Simulation summary

GeSi5 (space group Imm2), (0 1 0) facet, 5.8 Å film, hydrogen-capped by PBE -> ionization potential 4.73 eV
Al2GaSb3 (space group P3m1), (11-20) facet, 6.5 Å film by r2SCAN -> ionization potential 5.04 eV
PdSe2 (space group Pa-3), neutral selenium on the palladium site, 24-atom cell by PBE -> density of states within about 0.4 eV of the Fermi level 0.548 states/eV per atom
AuCuIn8 (space group C222) by PBE -> lattice constant a 6.331 Å, lattice constant b 12.17 Å, lattice constant c 6.454 Å, density 7.875 g/cm³, mean distance to the nearest neighbour 2.794 Å, shortest distance between two atoms 2.772 Å
TiAl2, (001) film, about 12 Å thick, with Pt for the outermost Al by PBEsol -> density of states at the Fermi level 0.670 states/eV per atom
GeSi2Sn (space group R3m), (11-20) facet, 8.1 Å film, hydrogen-capped by PBEsol -> electron affinity 3.53 eV
C2GeSi (space group P-4m2) by LDA (remark: doubtful: it includes the strain energy of another functional's geometry) -> energy of formation 0.07 eV per atom
AgKO4Y2 (space group C2/m), (0 1 0) facet, 8.6 Å film by PBEsol -> electron affinity 1.83 eV
FeZr2 (space group I4/mcm) by PBEsol -> density of states within about 0.2 eV of the Fermi level 1.008 states/eV per atom
MoReS8Sn2 (space group Pmm2), neutral tin on the sulfur site (next to 1 Mo and 2 Sn), 24-atom cell, from the pure elements by PET-OMat-S (machine-learned potential) (remark: doubtful: it includes the strain energy of another functional's geometry) -> defect formation energy -0.17 eV
Bi2O5S (space group Aem2), neutral oxygen interstitial, 32-atom cell, from the pure elements by vdW-DF-cx (remark: doubtful: it includes the strain energy of another functional's geometry) -> defect formation energy 0.80 eV
BaFPZn (space group P4/nmm), (1 0 0) facet, 4.2 Å film by r2SCAN -> ionization potential 4.21 eV
Al3Pt2 (space group P-3m1), neutral vacant aluminum site (11-fold site), under -0.8% of biaxial strain in the (0001) plane, 30-atom cell by PBE -> density of states within about 0.4 eV of the Fermi level 0.257 states/eV per atom
anti-La2O3-type Mg3Sb2, tin at the antimony position, 1 in 12 by r2SCAN -> lattice constant a 4.580 Å, lattice constant c 7.203 Å, mean distance from the doped site to its 7 nearest neighbours 2.913 Å, change in volume per atom -0.020 %
trigonal Te (space group P3121), (0001) surface, 6.0 Å film by LDA -> ionization potential 5.52 eV [experiment: Te (P3121): ionisation energy 4.9 eV (photoemission threshold)]
GaZn2Zr (space group P4/mmm), neutral vacant gallium site, 32-atom cell, from the pure elements by PET-OMAD-S (machine-learned potential) -> defect formation energy 2.38 eV
Li2TaNbO6 (space group R-3), (11-20) surface, 7.8 Å film by PBE -> surface energy 1.12 J/m²
MoSe4Ta (space group P-6m2), neutral vacant molybdenum site, 24-atom cell, from the pure elements by optB88-vdW (remark: doubtful: it includes the strain energy of another functional's geometry) -> defect formation energy 4.74 eV
α-quartz SiO2 (space group P3121), (0001) surface, 7.3 Å film by HSE06@PBE -> theoretical band gap 5.53 eV [experiment: bulk SiO2 (hexagonal, P3121): band gap 8.9 eV (direct)]
C4Ta3Zr (space group P2_1/m), (0 1 0) facet, 6.4 Å film by MACE-MPA-0 (machine-learned potential) -> surface energy 2.86 J/m²
Ru2RhNiAl4 (space group Pmm2), neutral Rh vacancy, 32-atom cell by r2SCAN -> density of states within about 0.4 eV of the Fermi level 0.329 states/eV per atom
Hf2CH (space group R-3m), (11-20) facet, 9.8 Å film by SevenNet-l3i5 (machine-learned potential) -> surface energy 1.83 J/m²
Bi3Sb3Se4Te5, free-standing 2D crystal by vdW-DF-C09 (remark: doubtful) -> ionization potential 5.17 eV
AgPS3 (space group C2/m), (1 1 0) facet, 5.7 Å film by PBE -> surface energy 0.04 J/m²
IrNi5Pt2Si8 (space group Pm), neutral vacant platinum site (next to 1 Ir, 2 Ni, 1 Pt and 6 Si), 32-atom cell by PBEsol -> density of states within about 0.4 eV of the Fermi level 0.278 states/eV per atom
BaS (space group P6_3/mmc), (11-20) facet, 4.4 Å film by WC -> ionization potential 4.36 eV [experiment: BaS (cubic, Fm-3m): ionisation energy 4.9 eV (298 K, photoelectric threshold)]
CoPd2NiGe4 (space group Pm) by r2SCAN -> density of states within about 0.4 eV of the Fermi level 0.327 states/eV per atom
SnO (space group Pmn21), sheet, 2 layers by HSEsol -> ionization potential 5.84 eV [experiment: SnO (P4/nmm): ionisation energy 4.65 eV (film, p-type, measured in air, photoelectron spectroscopy in air)]
TiW (space group Cmmm), (010) surface, 9.0 Å film by PBEsol -> surface energy 2.68 J/m²
Fe2Ni3 (space group R-3m) by MACE-MPA-0 (machine-learned potential) -> energy of formation -0.01 eV per atom
NiPdSi2 (space group Pmc2_1), (0 1 0) facet, 17.5 Å film by LDA (remark: doubtful: it includes the strain energy of another functional's geometry) -> surface energy 2.27 J/m²
MgCd4S4Te (space group I-4m2), (100) surface, 6.4 Å film by PBE -> surface energy 0.35 J/m²